DFT results

BaAu2F12 [P1] by r²SCAN+rVV10 shifted to the HSE06 gap -> refractive index at 589 nm (at 24° from a) 1.77, refractive index at 589 nm (at 32° from b) 1.80, refractive index at 589 nm (at 20° from c) 1.80
RaCuFeCmO5 [P4mm, no. 99] by r²SCAN+U shifted to the HSE06 gap -> refractive index at 589 nm (across c) 2.47, refractive index at 589 nm (along c) 2.12
BiAlO3 [C2/c] by r²SCAN shifted to the HSE06 gap+SOC -> refractive index at 589 nm (along b) 2.47, refractive index at 589 nm (at 5° from c) 2.53, refractive index at 589 nm (nearly perpendicular to the bc plane) 2.54
LuSeAt [Pmmn, no. 59] by r²SCAN+rVV10 shifted to the HSE06 gap -> refractive index at 589 nm (along a) 2.63, refractive index at 589 nm (along b) 2.54, refractive index at 589 nm (along c) 2.47
ThFeAsN [P4/nmm, no. 129] by r²SCAN shifted to the HSE06 gap -> refractive index at 589 nm (across c) 4.96, refractive index at 589 nm (along c) 3.77
In2Mo2O7(SeO3)2·H2O [C2/c] by r²SCAN shifted to the HSE06 gap -> refractive index at 589 nm (along a) 1.94, refractive index at 589 nm (along b) 2.05, refractive index at 589 nm (perpendicular to the ab plane) 2.06
CsPbHoBr6 [P312, no. 149] by r²SCAN+rVV10 shifted to the HSE06 gap -> refractive index at 589 nm (across c) 1.90, refractive index at 589 nm (along c) 1.85
C17H16N2 [P-1, no. 2] by r²SCAN+rVV10 shifted to the HSE06 gap -> refractive index at 589 nm (at 42° from a) 1.68, refractive index at 589 nm (at 44° from b) 1.88, refractive index at 589 nm (at 40° from c) 1.98
RbKSb2O4 [C2, no. 5] by r²SCAN shifted to the HSE06 gap -> refractive index at 589 nm (along b) 1.86, refractive index at 589 nm (nearly perpendicular to the bc plane) 1.94, refractive index at 589 nm (at 9° from c) 2.04
Rb2MnS3 [Cmce, no. 64] by r²SCAN+rVV10 shifted to the HSE06 gap -> refractive index at 589 nm (along a) 2.66, refractive index at 589 nm (along b) 2.19, refractive index at 589 nm (along c) 2.04
AmTeO5 [P-1, no. 2] by r²SCAN shifted to the HSE06 gap -> refractive index at 589 nm (at 34° from c) 2.17, refractive index at 589 nm (at 56° from a) 2.23, refractive index at 589 nm (at 34° from a) 2.53
MgGa2H2F6 [P-3m1, no. 164] by r²SCAN+rVV10 shifted to the HSE06 gap -> refractive index at 589 nm (across c) 1.42, refractive index at 589 nm (along c) 1.44
MnSnS4 [P2/m] by r²SCAN+rVV10 shifted to the HSE06 gap -> refractive index at 589 nm (at 8° from c) 3.68, refractive index at 589 nm (along b) 4.18, refractive index at 589 nm (nearly perpendicular to the bc plane) 4.28
TlCmTe2 [R-3m, no. 166] by r²SCAN+rVV10 shifted to the HSE06 gap -> refractive index at 589 nm (across c) 3.87, refractive index at 589 nm (along c) 3.67
PbAcO2Br [I4mm, no. 107] by r²SCAN+rVV10 shifted to the HSE06 gap -> refractive index at 589 nm (across c) 2.22, refractive index at 589 nm (along c) 2.17
Cs2IrF6 [P-3m1, no. 164] by r²SCAN shifted to the HSE06 gap -> refractive index at 589 nm (across c) 1.66, refractive index at 589 nm (along c) 1.60
CaNiSi2O6 [C2/c, no. 15] by r²SCAN+U shifted to the HSE06 gap -> refractive index at 589 nm (at 34° from c) 1.71, refractive index at 589 nm (along b) 1.73, refractive index at 589 nm (at 50° from a) 1.75 [observed: refractive index 1.7362 (clinopyroxene, at 589 nm, least principal value)]
TeO3 [Pnma, no. 62] by r²SCAN shifted to the HSE06 gap -> refractive index at 589 nm (along a) 2.14, refractive index at 589 nm (along b) 2.13, refractive index at 589 nm (along c) 2.11
K2CaH4 [I4/mmm, no. 139] by r²SCAN shifted to the HSE06 gap -> refractive index at 589 nm (across c) 1.67, refractive index at 589 nm (along c) 1.65
Ba4WN4Cl2 [P21/m] by r²SCAN+rVV10 shifted to the HSE06 gap -> refractive index at 589 nm (along b) 2.14, refractive index at 589 nm (at 20° from a) 2.15, refractive index at 589 nm (at 30° from c) 2.18
Rb3AuSi4 [Pmmn, no. 59] by r²SCAN shifted to the HSE06 gap -> refractive index at 589 nm (along a) 3.03, refractive index at 589 nm (along b) 2.91, refractive index at 589 nm (along c) 3.94
YbHCl [P4/nmm, no. 129] by r²SCAN shifted to the HSE06 gap+SOC -> refractive index at 589 nm (across c) 2.69, refractive index at 589 nm (along c) 2.35
Ba2Ca2BiAsO [I4mm, no. 107] by r²SCAN shifted to the HSE06 gap+SOC -> refractive index at 589 nm (across c) 3.27, refractive index at 589 nm (along c) 3.32
Cs2ZrTe3O12 [R-3m, no. 166] by r²SCAN shifted to the HSE06 gap -> refractive index at 589 nm (across c) 1.89, refractive index at 589 nm (along c) 1.94
Sr2AgWO6 [C2/m, no. 12] by r²SCAN shifted to the HSE06 gap -> refractive index at 589 nm (along c) 3.31, refractive index at 589 nm (along b) 4.01, refractive index at 589 nm (perpendicular to the bc plane) 2.17
RbMg2Zn2P3 [R-3m, no. 166] by r²SCAN shifted to the HSE06 gap -> refractive index at 589 nm (across c) 3.05, refractive index at 589 nm (along c) 3.66
Na6PoO5 [I4mm] by r²SCAN shifted to the HSE06 gap -> refractive index at 589 nm (across c) 1.99, refractive index at 589 nm (along c) 2.02
BaMgS2 [P4/nmm, no. 129] by r²SCAN+rVV10 shifted to the HSE06 gap -> refractive index at 589 nm (across c) 2.21, refractive index at 589 nm (along c) 2.24
RbLiSr2Br6 [R3] by r²SCAN+rVV10 shifted to the HSE06 gap -> refractive index at 589 nm (across c) 1.73, refractive index at 589 nm (along c) 1.72
Ca2NbVO6 [P-1] by r²SCAN+U shifted to the HSE06 gap -> refractive index at 589 nm (at 26° from c) 2.28, refractive index at 589 nm (at 66° from c) 2.31, refractive index at 589 nm (at 42° from a) 2.33
Mn3TiO8 [R-3m, no. 166] by r²SCAN+U+rVV10 shifted to the HSE06 gap -> refractive index at 589 nm (across c) 2.75, refractive index at 589 nm (along c) 2.15
stillwellite-type BaBAsO5 by r²SCAN shifted to the HSE06 gap -> refractive index at 589 nm (across c) 1.71, refractive index at 589 nm (along c) 1.73